Simulation summary

Formula	Symmetry	Method	Result
intermetallic NbPt8Al2	C2/m, #12	r2SCAN	Vzz(Nb) -3.70 ×10²¹ V/m²; EFG asymmetry parameter η at the Nb site 0.32; magnitude of e²qQ/h at the Nb site 28.7 MHz; highest NQR transition frequency for Nb 4.74 MHz; Vzz(Al) -1.13 ×10²¹ V/m²; EFG asymmetry parameter η at the Al site 0.96
KFeMo2O8 (potassium iron molybdenum oxide)	C2/c, #15	r2SCAN+U	Vzz(Mo) 2.55 ×10²¹ V/m²; EFG asymmetry parameter η at the Mo site 0.08; magnitude of e²qQ/h at the Mo site 1.36 MHz; highest NQR transition frequency for Mo 0.406 MHz
Ca3Zn4Si2 (calcium zinc silicide)	C2/m, #12	r2SCAN	Vzz(Si) 1.18 ×10²¹ V/m²; EFG asymmetry parameter η at the Si site 0.17
SrZr3N4	R-3m	r2SCAN	Vzz(Sr) -12.7 ×10²¹ V/m²; EFG asymmetry parameter η at the Sr site 0.00; magnitude of e²qQ/h at the Sr site 94.0 MHz; highest NQR transition frequency for Sr 15.7 MHz